DFT results

A sheet of GaS was studied in PBEsol, where its electron affinity equals 3.84 eV.

A freestanding sheet of ScAsSe2Te (lattice fixed to that of ScSbSe2Te) was studied in PBEsol (remark: doubtful), where its electron affinity equals 4.66 eV.

Within r2SCAN, a sheet of Ga3TeSeS (+1.5% biaxial strain in its plane) is found to have an electron affinity of 3.96 eV.

A sheet of Sn2SiGeSe8 (+4.8% biaxial strain in its plane) was studied in HSE06, where its electron affinity equals 5.83 eV.

Within RPBE+D3, a freestanding sheet of BiSb3Te6 is found to have an electron affinity of 4.01 eV.

A sheet of GeSe (+1.5% uniaxial strain along a shortest lattice vector) was studied in PBE, where its electron affinity equals 3.48 eV.

A sheet of Sn2GeMgO4 was studied in r2SCAN (remark: doubtful), where its electron affinity equals 1.98 eV.

A freestanding sheet of SnO (uniaxial Δa/a0 = +2.4%, with a the shortest lattice vector) was studied in PBE, where its electron affinity equals 2.37 eV.

Within HSE06@PBE, a freestanding sheet of PtPdSe2S2 (remark: doubtful) is found to have an electron affinity of 4.22 eV.

A freestanding sheet of MoSe2 (lattice fixed to that of MoS2) was studied in LDA, where its electron affinity equals 4.07 eV.

Within PBE, a freestanding sheet of ordered MoSe0.5S1.5 (uniaxial Δa/a0 = +2.4%, with a the shortest lattice vector) (remark: doubtful) is found to have an electron affinity of 4.11 eV.

Within PBE0@PBE, a sheet of SiP is found to have an electron affinity of 3.25 eV.

A freestanding sheet of ZrSe3 (+1.6% in-plane biaxial strain) was studied in optB86b-vdW, where its electron affinity equals 4.98 eV.

A freestanding sheet of SnAsSe was studied in r²SCAN+rVV10, where its electron affinity equals 4.05 eV.

A freestanding sheet of GeAsSe was studied in LDA, where its electron affinity equals 4.04 eV.

Within PBE, a sheet of AlPS4 (on the lattice of CrPS4) is found to have an electron affinity of 4.04 eV.